Simulation summary

Formula & Space group & Theory & Result & lab value \\
\hline
Ca2Pd & Fm-3m & isotropic Eliashberg theory in PBEsol & superconducting transition temperature from isotropic Eliashberg theory 0.0 K & - \\
WZ GaAs & - & HSE06+D3 & ε$_s$ 11.8 & GaAs (phase not stated): static permittivity = 12.9 (at 10 GHz, substrate) \\